Computed values

Q: What does r²SCAN+rVV10 give for polar orthorhombic (Pca21) HfO2 with In on 6.25% of the cation sites and compensating vacancies on 1.56% of the O sites (εxx = εyy = 0% referred to the polar phase's (001) plane, this phase's own lowest-energy orientation, one SQS realization, Hf30In2O63)?
A: The mean Bader charge of In is 2.01 e, the mean Bader charge of Hf is 2.73 e and the mean Bader charge of O is -1.36 e.